## monoclinic AsP3 in Cm
r2SCAN+rVV10 shifted to the HSE06 gap results
theoretical onset above band gap: 1.71 eV
onset of direct absorption at 10 per μm: 2.55 eV
direct absorption at 589 nm: 0.37 per μm
efficiency of an ideal solar cell 0.5 μm thick by direct absorption: 4.2 %

## hexagonal Sc6PtAs2 in P-62m
DFT-r2SCAN results
volume: 20 Å³ per atom